Simulation summary

According to the Bethe-Salpeter equation for an X-ray absorption spectrum (on r²SCAN's bands), kesterite Cu2ZnGeS4 (element: S) has a X-ray absorption cross section at the first maximum of the sulfur K edge from the Bethe–Salpeter equation of 0.19 Mb.